{"formula": "[VO(H2PO4)(H3PO4)(OH)(H2O)2]⁺(aq)", "case": "octahedral, singlet, ligand bound by 2 phosphoryl O, protonated at phosphoryl O ×5; ligand, in any protonation state: phosphate", "xc": "B3LYP-D4/C-PCM with 12 explicit outer waters", "mean length of the V–O bonds to the ligand's phosphoryl donors [Å]": 1.933, "mean V–oxo bond distance [Å]": 1.563, "average V–O distance to the hydroxo ligands [Å]": 1.758, "average V–O_w bond distance [Å]": 2.285, "number of H-bonds donated by the solute to the outer waters": 7, "number of hydrogen bonds donated to the solute by outer-shell water molecules": 4}